Computed values

Task: estimate the HSEsol+SOC result for the (110) surface plane of Ba₂LaAu in P4mm (13.8 Å film).
Answer: work function 2.4 eV

Task: estimate the WC result for the (100) surface plane of HfSnSe₂Te₂ in C2/m (18.6 Å film).
Answer: density of states within about 0.2 eV of the Fermi level 0.408 states/eV per atom